First-principles data

At the r²SCAN level, TiMnCoSn [F-43m] ((001) biaxial strain, ε = -1.5%) (remark: doubtful: the gap is so narrow that the bands may be crossed or inverted) shows a computed band gap of 0.09 eV. At the LDA level, MgIn2ZnF6 [Fm-3m] shows a computed band gap of 2.60 eV. At the GW (G₀W₀@PBE) level, fluorite-type SrCl2 ((001) biaxial strain, ε = -4.5%) shows a computed band gap of 7.42 eV. When unstrained SrCl2 (Fm-3m) is measured, the band gap is 7.5 eV. According to evGW0@r²SCAN, Rb2AuAs [Cmcm] has a computed band gap of 1.90 eV.